{"formula": "monoclinic HfO2", "case": "yttrium–indium defect pair (Y_Hf–In_Hf), charge -1, spin 1/2, about C1 symmetry, nucleus: Hf with 7 O at 2.06 to 2.16 Å, 2.1 Å from the atom with the most spin", "xc": "HSE06", "remark": "this charge is never the stable one; the isotropic part lacks core polarization", "¹⁷⁷Hf principal hyperfine coupling constant (smallest in magnitude) [MHz]": -20.3, "¹⁷⁷Hf HFC principal value A_ii (second largest in magnitude) [MHz]": -21.3, "¹⁷⁷Hf HFC principal value A_ii (greatest in magnitude) [MHz]": -22.9}